Computed values

At the scalar-relativistic r2SCAN level, an isolated pair of neutral Rb and Ta atoms (lowest electronic state found, positive if the Ta end is positive) shows a permanent dipole moment (PDM) at R = 0.8 Å of -2.16 D, a permanent dipole moment (PDM) at R = 0.9 Å of -1.46 D, a permanent dipole moment (PDM) at R = 1 Å of -1.32 D, a permanent dipole moment (PDM) at R = 1.1 Å of -0.88 D, a permanent dipole moment (PDM) at R = 1.2 Å of -0.69 D and a permanent dipole moment (PDM) at R = 1.3 Å of -0.45 D.